Calculated properties

At the harmonic transition-state theory on rev-vdW-DF2 level, the elementary step HCOOH* → HCO* + OH* on the Ir(111) surface precovered by acetylacetonate (3.1 per nm²) (1.61 nm² cell, acac: acetylacetonate) (remark: this method missed its lab check on clean surfaces' barriers; the layer has a lower arrangement that the search missed; counts from the reactant's rearranged layer; the top may be too high, as its layer is in a higher form than the reactant's; the search may have missed a lower arrangement of the layer; any barrier to entering the layer is left out) shows a decadic logarithm of the reactive sticking coefficient at 300 °C in the absence of blocking by the layer of -7.3.
According to HSE06 on r2SCAN geometries, an O atom (bonded to 3 In and 1 Zn; 2.71 Å from the defect) at an O vacancy with one H 2.1 Å away (charge -1; as H on metal; the missing O was bonded to 3 In; the metals nearest to the vacant site are In at 1.8 Å, In at 2.1 Å, In at 2.5 Å, In at 3.7 Å and In at 3.7 Å) in amorphous In-Ga-Zn oxide (In:Ga:Zn = 3:1:2) (remark: such values missed their lab check; a learned potential made the glass; the structure isn't a minimum in HSE06; it may ionize in a larger cell; metals trap two of the electrons, and in HSE06 such forms are almost never as stable as charge +1) has an oxygen-17 quadrupolar coupling C_Q of 1.46 MHz.
At the rev-vdW-DF2 level, the reaction Zr(cyclo[CCHCHCHCH])(Cp)* → Zr(Cp)* + cyclo[CCHCHCHCH]* on Al-terminated D023-ZrAl3(110) (remark: this method puts whole depositions too far uphill; an adsorbate's ring lies on the surface, and has nearly left its metal) shows a reaction energy E$_{rxn}$, non-interacting separate adsorbates of 0.19 eV.
At the r2SCAN+rVV10 level, a freestanding Hf$_{0.5}$Zr$_{0.5}$O$_2$ membrane with (010) faces and 4 cation layers, derived from the polar oIII polymorph (Pca2_1) (c as the polar axis, Hf layers alternating with Zr layers, each surface carrying 2 adsorbed H$_2$O per 27 Å²) (remark: not checked against measurements) shows a longitudinal surface stress along the 5.06 Å edge of the surface cell (negative if compressive) of -1.18 N/m, a surface stress ⊥ 5.06 Å cell edge (+ tensile, − compressive) of -1.64 N/m and an absolute off-diagonal component of the surface stress tensor, with one axis along the 5.06 Å cell edge of 0.13 N/m.
According to DFT (r2SCAN), InGaZnO$_4$ in the R3m structure with 11.1% As occupancy of the Ga positions (dopant density 1.4×10²¹ cm⁻³) (periodically doped crystal, Ga and Zn segregated by layer, neutral dopants in a C$_s$ configuration, cell held at the pristine r2SCAN size and shape, no spin-orbit interaction) (remark: not checked against measurements; another form is close in energy, and other methods may prefer it) has an average energy of the As p-derived conduction-band level, referenced to the valence band maximum of 4.43 eV, a bottom of the As p level in the conduction band (above the valence band edge) of 4.28 eV, a top of the As-p-derived conduction-band states above the valence band maximum of 4.73 eV, a filling of the conduction-band As p level of 0.0 % and a share on As of the As p level in the conduction band of 33 %.
At the rev-vdW-DF2//r2SCAN+rVV10 level, the reaction O-WF5* + MeNH2 → O-WF4(NHMe)* + HF (co-reactant's ligand exchange; following O-H* + WF6 → O-WF5* + HF; the grafted W is bonded to one O of the surface) on α-cristobalite SiO$_2$(101) with a single-silanol surface concentration of 4.9 × 10¹⁴ cm⁻² (simulation box cross-sectional area: 1.63 nm2) (remark: r2SCAN+rVV10 missed its lab check on barriers; a higher saddle may lie on the way) shows an intrinsic activation energy (adsorbed state to transition state) of 0.94 eV, an energy of the transition state with respect to the infinitely separated reactants of 0.01 eV, a reverse barrier, transition-state energy minus that of an intermediate of 0.88 eV and an overall activation energy (maximum energy increase from any state to any later state, including desorption) of 0.94 eV.
According to ωB97M-V//r2SCAN+rVV10, the reaction O-H* + ZnEt2 → O-ZnEt* + C2H6 (first ligand exchange) on m-ZrO$_2$($\bar{1}$11) carrying 2.3 terminal OH/nm², 2.3 bridging OH/nm² and 2.3 H$_2$O/nm² (slab model with a 1.33 nm² lateral cell) (remark: not checked against measurements; other bonds change too) has a reaction energy ΔE, separated reactants → separated products of -1.40 eV, a reaction energy ΔE, separated reactants → adsorbed products (before desorption) of -1.73 eV and a desorption energy of the volatile product of 0.33 eV.
According to LAK, orthorhombic BePd$_3$ (space group Cmcm) (remark: not checked against measurements) has a product of bulk resistivity and electron mean free path for current along a, with constant mean free path of 9.79 ×10⁻¹⁶ Ω m², a b-axis ρ₀λ figure of merit in the constant-mean-free-path approximation of 12.3 ×10⁻¹⁶ Ω m², a ρ₀λ product along c (constant mean free path approximation) of 14.7 ×10⁻¹⁶ Ω m² and a directionally averaged resistivity–mean free path product, constant-λ approximation of 11.9 ×10⁻¹⁶ Ω m².
According to RPBE//r2SCAN+rVV10, the ligand transfer F* + Zn(acac)2 → acac* + ZnF(acac), which hands acac to the added Al atom (originally bonded to 5 F) on α-AlF3(01-12) with one added AlF3 unit (1.92 nm² cell) (remark: r2SCAN+rVV10 missed its lab check on barriers; a higher saddle may lie on the way; a lower path may exist; the barrier may be largely the molecule's release from another site; the saddle covers only part of the step) has a barrier height measured from the adsorbed state of 0.98 eV and an E$_{TS}$ relative to the separated reactants of 0.75 eV.
At the hybrid DFT (HSE06) level, the Fe$_{Y}$ defect in cubic yttrium oxide (at the 8a Wyckoff position with 6 O nearest neighbours, average distance 2.28 Å) (remark: less sure for a partly filled d or f shell; the host's gap may be too narrow; this method missed its lab check) shows a transition level ε(+2/+1) measured from the VBM of 0.61 eV, a transition level ε(+2/+1) measured down from the CBM of 5.04 eV, a transition level ε(+1/0) measured from the VBM of 0.91 eV, a transition level ε(+1/0) measured down from the CBM of 4.74 eV, a transition level ε(0/−1) measured from the VBM of 3.30 eV and a transition level ε(0/−1) measured down from the CBM of 2.36 eV.
According to r2SCAN+rVV10, perovskite SrZrO3 with 1 La for Sr and 1 K for Sr in 8 formula units (lowest arrangement found, stress-free, space group Pm) (remark: not checked against measurements) has an average Sr bond length of 2.677 angstrom, a d$_{min}$ of Sr bonds of 2.498 angstrom, an effective co-ordination number of strontium of 7.9, a maximum Sr displacement from the ideal position of 0.22 angstrom, an average La bond length of 2.571 angstrom and a d$_{min}$ of La bonds of 2.433 angstrom.
According to ωB97X-V, the gas-phase reaction Ru(C2H5)Cp(CO)2 + SiH(OSiH3)3 → RuH(C2H5)(CO)2 + Si(OSiH3)3(cyclo[CHCHCHCHCH]) (second reactant: a molecular model of a hydride; surface modeled: silica) has a distance between the newly bonded Ru and H atoms in the first product of 1.54 angstrom, a Mayer bond order of the new Ru-H bond in the first product of 0.92 and a Ru Hirshfeld charge (first product) of 0.28 e.
At the optB88-vdW//rev-vdW-DF2 level, the elementary step *PH → *H + *P on Pt(111) (remark: the same calculation in rev-vdW-DF2 missed its lab check; the saddle is mainly another motion than the bond's breaking) shows an E$_{TS}$ − E$_{IS}$, with the adsorbed reactant as initial state of 0.52 eV.
At the HSE06 on r2SCAN geometries level, a Zn atom (bonded to 4 O; 3.47 Å from the defect) (the higher in coupling of 2 such) at an O vacancy holding one H (charge -1; as H on metal; the missing O was bonded to 1 Ga and 3 Zn; nearest metals Zn at 1.5 Å, Ga at 1.7 Å, Zn at 2.0 Å, Zn at 2.3 Å and Ga at 3.5 Å) in amorphous oxide with a metal composition of In:Ga:Zn = 1:3:6 (remark: such values missed their lab check; a learned potential made the glass; metals trap two of the electrons, and in HSE06 such forms are almost never as stable as charge +1) shows a ⁶⁷Zn C_Q of 28.5 MHz.
At the RPBE level, diffusion of the pair of substitutional Mo and a vacancy on Si sites along the (011) twin boundary in MnP-type NiSi (remark: not checked against measurements) shows an energy of the defect at the boundary minus that of the same defect in bulk NiSi of -0.53 eV.
At the RPBE//rev-vdW-DF2 level, *NH$_3$ + *I → *NH$_2$ + *HI over Si-terminated HfSi(210) (cell axes b < c < a) (remark: a lower minimum lies just before the saddle) shows an energy barrier measured from the isolated adsorbed reactants of 1.79 eV.
At the r2SCAN+rVV10 level, NaCl-type AlN with 4.17% Sr and 4.17% Hf substitution on the cation sublattice (0 GPa, Al$_{44}$Sr$_2$Hf$_2$N$_{48}$ quasirandom supercell, single configuration) shows an ECN(Al) of 5.8, an average bond length of Al of 2.037 angstrom, an ECN(Hf) of 6.0, an average bond length of Hf of 2.145 angstrom, an ECN(Sr) of 6.0 and an average bond length of Sr of 2.310 angstrom.
At the DFT (r2SCAN) level, an In atom (bonded to 6 O; 3.92 Å from the defect) at an O vacancy (charge 0; the missing O was bonded to 2 In and 2 Zn; nearest metals In at 1.6 Å, Zn at 1.9 Å, In at 2.2 Å, Zn at 2.7 Å and In at 3.8 Å) in amorphous In-Zn oxide (In:Zn = 5:1) (remark: not checked against measurements; a learned potential made the glass; it may ionize in a larger cell; with the core hole its sign may differ) shows an initial-state In 1s core-level binding energy shift relative to the In average in the defect-free film of -0.57 eV and an In 1s BE shift (initial state only, same atom, defective minus pristine) of 0.16 eV.
According to PBEsol ΔSCF on r2SCAN geometries, a nearest-neighbor N$_{S}$–Nb$_{Mo}$ pair in 2H-molybdenum disulfide (2H polytype, at the measured lattice, charge 0, atom: Mo with 1 N at 2.00 Å and 5 S at 2.40 to 2.43 Å, 2.0 Å from the defect) (remark: such values missed their lab check, which had only other elements) has a ΔBE(Mo 3d) vs. defect-free bulk of -0.11 eV.
According to CCSD(T)//ωB97X-D3(BJ), the gas-phase protolysis Ta(CH3)3Cl2 + HI → Ta(CH3)3ClI + HCl (remark: the same calculation in ωB97M-V missed its lab check on activation energies; its basis overbinds saddles with such heavy atoms, so the barrier is probably too low) has an activation enthalpy at 298 K relative to the separated reactants on the singlet surface of 55.0 kJ/mol.
According to DFT-PBEsol, polar orthorhombic (Pca21) HfO2 with S on 3.12% of the anion sites (stress-free, Hf32O62S2 cell, lowest unconstrained path found for polarization reversal in 32 formula units) (remark: not checked against measurements; the saddle is unconfirmed) has a ΔE$_{sw}$ (switching barrier) of 36.0 meV per formula unit.
According to rev-vdW-DF2, AlH(CH3)2 adsorbed on Al-terminated RuAl(100) precovered with 11.2 CO per nm² (1.07 nm² cell) (remark: an adsorbed state may be short-lived) has a length of the Al–C bond in the adsorbed state of 1.96 angstrom and a length of the Al–H bond in the adsorbed state of 1.60 angstrom.
According to DFT (r2SCAN), Sn at the Ir(111)/TiN(111) coincidence interface with N-terminated TiN (solute replacing the most open Ir atom, one per 1.02 nm², 16:13 surface-cell coincidence, 13.9° rotation, strain on TiN 0.8% and 0.8%) (remark: not checked against measurements; an idealized interface, with no sites tried inside the TiN) has an E$_{seg}$ relative to a substitutional site in bulk Ir (negative if bound) of -0.89 eV.
According to DFT (r2SCAN), an O atom (bonded to 4 In at 2.09 to 2.28 Å) in amorphous oxide with a metal composition of In:Ga:Zn = 3:1:1 (non-defective cell, melt-quench realization 5) (remark: such values missed their lab check; a learned potential made the glass) has an oxygen-17 quadrupolar coupling C_Q of -1.32 MHz and an electric field gradient asymmetry parameter of 0.09.